Calculations on TiMo2NbS8 (space group P3m1) (+2% biaxial strain in the (0001) plane, other dimensions held) with vdW-DF-C09 yield a DOS near E_F (about ±0.4 eV) of 0.301 states/eV per atom.

Calculations on MnFe2Pd4Ni5 (space group P4mm) (-1.2% biaxial strain in the (110) plane) with DFT-PBEsol yield a DOS near E_F (about ±0.4 eV) of 0.847 states/eV per atom, a spin polarization ratio near the Fermi energy of -41.02 %, a largest atomic spin magnetic moment of 3.472 μB, an E_strain of 4.182 meV/atom and an average of the two in-plane principal stresses (tension taken as positive) of -4.587 GPa.